DFT results

At the DD-PBE0 on HSE06 geometries level, Si-site Mo (Mo_Si) in 3C-silicon carbide (3C polytype, charge 0, spin 1, about Td symmetry, nucleus: C with 4 Si at 1.88 to 1.89 Å, 4.78 Å from the atom with the most spin, mean of 12 alike) shows an isotropic HFCC for ¹³C of 2.09 MHz, a dipolar ¹³C hyperfine coupling constant T (A∥ = a_iso + 2T) of 0.26 MHz and an integrated spin magnetization in the atom's Voronoi volume of 0.003 electrons.
At the PBEsol on HSE06 geometries level, a Sb substitutional (Sb_C) in diamond (carbon) (charge 0, spin 1/2, about C3v symmetry, nucleus: C with 4 C at 1.52 to 1.57 Å, 2.58 Å from the atom with the most spin, mean of 3 alike) (remark: the cell is far too small for this state) shows an isotropic HFCC for ¹³C of 33.1 MHz, a dipolar ¹³C hyperfine coupling constant T (A∥ = a_iso + 2T) of -0.09 MHz and an integrated spin magnetization in the atom's Voronoi volume of 0.015 electrons.